DFT results

PbSnSbH (Amm2, #38), on the lattice of PbSnSbF by SCAN → electronic DOS in a window of about ±0.2 eV centered on the Fermi energy 0.374 states/eV per atom, Fermi velocity averaged over the Fermi surface 8.117 10⁵ m/s
Au₃Cu₃In₂Sn (P3m1, #156), on the lattice of Au3Ag3In2Sn by vdW-DF-cx → electronic DOS in a window of about ±0.2 eV centered on the Fermi energy 0.444 states/eV per atom
Al₂PBi (R3m, #160), on the lattice of Al2PSb by PBE+D3 → electronic DOS in a window of about ±0.2 eV centered on the Fermi energy 0.059 states/eV per atom
RuCoB₂ (P2₁/m, #11), on the lattice of FeCoB2 by revTPSS → electronic DOS in a window of about ±0.2 eV centered on the Fermi energy 0.709 states/eV per atom
Pd₂Ni₂GeSi₃ (Pm, #6) by DFT (PBEsol) → electronic DOS in a window of about ±0.2 eV centered on the Fermi energy 0.257 states/eV per atom, polycrystalline shear modulus in the Voigt-Reuss-Hill approximation 67.91 GPa, Young's modulus E in the Hill approximation 178.7 GPa, ν (Hill average) 0.316, longitudinal wave speed cL in a polycrystal 5.868 km s⁻¹, vt (polycrystal) 3.044 km s⁻¹
LaCu₂ (P6/mmm, #191), at 3 GPa by DFT (PBEsol) → electronic DOS in a window of about ±0.2 eV centered on the Fermi energy 0.591 states/eV per atom, Fermi velocity averaged over the Fermi surface 5.465 10⁵ m/s, direction-averaged Drude plasma frequency 5.376 eV, ħω_p,ab 5.782 eV, c-axis Drude plasma frequency 4.457 eV, mean ρ0 × λ over crystal directions 10.64 10⁻¹⁶ Ω m²
NbWO₄ (I4̄m2, #119), +1.5% uniaxial strain along [100] by DFT (PBE) → electronic DOS in a window of about ±0.2 eV centered on the Fermi energy 0.229 states/eV per atom
Ti2SiGe (Pmmm) by DFT (PBE) → electronic DOS in a window of about ±0.2 eV centered on the Fermi energy 0.616 states/eV per atom
aluminum (Im3̄m, #229) by revPBE → electronic DOS in a window of about ±0.2 eV centered on the Fermi energy 0.436 states/eV per atom, Fermi velocity averaged over the Fermi surface 15.85 10⁵ m/s
Co₃Pd₃Sb₂ (P4mm, #99) by DFT-LDA → electronic DOS in a window of about ±0.2 eV centered on the Fermi energy 0.732 states/eV per atom, near-EF spin polarization -33.69 %, largest on-site spin moment 0.832 μB
TaMo₆ (Fmmm, #69), +2% uniaxial strain along [010] by DFT (PBE) → electronic DOS in a window of about ±0.2 eV centered on the Fermi energy 0.551 states/eV per atom, uniaxial normal stress (compression negative) 5.322 GPa
Ti₂NbTa₂C₅ (R3m, #160), at 1.5 GPa by DFT (r2SCAN) → electronic DOS in a window of about ±0.2 eV centered on the Fermi energy 0.283 states/eV per atom
In₆Sn (C2/m, #12), +1.5% biaxial strain in the (001) plane by DFT (PBEsol) (remark: doubtful: the k-mesh, or the interpolation on it, may be too coarse) → electronic DOS in a window of about ±0.2 eV centered on the Fermi energy 0.447 states/eV per atom
nickel monosilicide (Pmmn, #59) by DFT (PBEsol) → electronic DOS in a window of about ±0.2 eV centered on the Fermi energy 0.270 states/eV per atom, Fermi velocity averaged over the Fermi surface 5.752 10⁵ m/s
BaAg₅ (P6/mmm, #191) by DFT (PBE) → electronic DOS in a window of about ±0.2 eV centered on the Fermi energy 0.434 states/eV per atom
Pd₂AuAg (Fm3̄m, #225), on the lattice of Pd2AuIn by DFT (PBE) (remark: doubtful) → electronic DOS in a window of about ±0.2 eV centered on the Fermi energy 0.528 states/eV per atom, Fermi velocity averaged over the Fermi surface 3.468 10⁵ m/s
nickel monoaluminide (Pnma, #62) by DFT (PBEsol) → electronic DOS in a window of about ±0.2 eV centered on the Fermi energy 0.384 states/eV per atom
SrInBi (P6₃/mmc, #194), on the lattice of SrAgBi by DFT (PBEsol) → electronic DOS in a window of about ±0.2 eV centered on the Fermi energy 0.540 states/eV per atom
CuZn₂O₃ (I4̄m2, #119) by DFT (PBE) → electronic DOS in a window of about ±0.2 eV centered on the Fermi energy 0.672 states/eV per atom, largest on-site spin moment 0.001 μB
corundum V2O3 (R-3c) by RPBE (remark: doubtful) → electronic DOS in a window of about ±0.2 eV centered on the Fermi energy 0.259 states/eV per atom, near-EF spin polarization 34.02 %
Fe₃Co (Pm3̄m, #221) by revPBE → electronic DOS in a window of about ±0.2 eV centered on the Fermi energy 1.255 states/eV per atom, near-EF spin polarization -71.31 %, largest on-site spin moment 2.651 μB
Ni₂ZnGe (Fm3̄m, #225) by DFT (PBE) → electronic DOS in a window of about ±0.2 eV centered on the Fermi energy 0.471 states/eV per atom, Fermi velocity averaged over the Fermi surface 6.432 10⁵ m/s
Ni2Pt (Immm), on the lattice of Ru2Pt by DFT (PBE) → electronic DOS in a window of about ±0.2 eV centered on the Fermi energy 1.724 states/eV per atom, Fermi velocity averaged over the Fermi surface 2.470 10⁵ m/s, near-EF spin polarization -77.73 %, largest on-site spin moment 0.782 μB
Heusler FeCo2In (Fm-3m) by DFT (r2SCAN) (remark: doubtful) → electronic DOS in a window of about ±0.2 eV centered on the Fermi energy 0.522 states/eV per atom, near-EF spin polarization -35.86 %